DFT results

With r2SCAN meta-GGA, we obtain for O interstitial at the asymmetric 86° (8 $\bar{9}$ 1 5)/(4 $\bar{3}$ $\bar{1}$ $\bar{1}$5) grain boundary in hcp Ru (site at rank 105 of 143 in descending stability according to a machine-learned interatomic potential, solute atoms per area 0.97 nm⁻²) (remark: not checked against measurements) a segregation energy from its most stable site in bulk Ru (negative if bound) of -0.96 eV.